With G0W0@ωB97X-D3(BJ)//ωB97X-D3(BJ), we obtain for gaseous SiH(NHtBu)2 (name: bis(tert-butylamido)hydridosilicon) (remark: not checked against measurements) an electron binding energy of occupied level 7, numbered downward from the highest with degenerate levels taken together of 12.5 eV, an electron binding energy of occupied level 8, numbered downward from the highest with degenerate levels taken together of 12.7 eV, an electron binding energy of occupied level 9, numbered downward from the highest with degenerate levels taken together of 13.1 eV, an electron binding energy of occupied level 10, numbered downward from the highest with degenerate levels taken together of 13.3 eV, an electron binding energy of occupied level 11, numbered downward from the highest with degenerate levels taken together of 13.7 eV and an electron binding energy of occupied level 12, numbered downward from the highest with degenerate levels taken together of 13.9 eV.